DFT results

We ran Boltzmann equation in r2SCAN on scheelite-type potassium perrhenate (temperature: 300) and found that its mean lattice thermal conductivity in r2SCAN at 300 K is 0.96 W/(m K), its lattice thermal conductivity in its worst direction at 300 K by the Boltzmann equation in r2SCAN is 0.94 W/(m K), its ratio of the best direction's lattice thermal conductivity to the worst's at 300 K by the Boltzmann equation in r2SCAN is 1.05, its mean width of the phonons, as a share of their frequency, at 300 K by the Boltzmann equation in r2SCAN is 5.7 % and its share of the lattice thermal conductivity that is tunnelling between modes at 300 K by the Boltzmann equation in r2SCAN is 21 %.